Computed values

Compound & Space group & Theory & Shortest nearest-neighbor distance [Å] \\
\hline
monoclinic Co$_{2}$Ag$_{2}$Al$_{3}$ & #8 & PBE & 2.426 \\
monoclinic HfZrO$_{4}$ & #7 & PBEsol & 2.026 \\
monoclinic AlPO$_{4}$ & #4 & PBE & 1.540 \\
monoclinic WMo$_{2}$ & #12 & PBEsol & 2.715 \\